DFT results

[DD-RSH-CAM] Mg3CdTe4 (space group No. 215), Ni replacing Mg, alloy with ordered site occupancies: shortest Ni–Te separation, defect charge 0 = 2.70 angstrom, Ni off-site displacement, q = 0 = 0.10 angstrom, shortest Ni–Te separation, defect charge -1 = 2.66 angstrom, Ni off-site displacement, q = -1 = 0.02 angstrom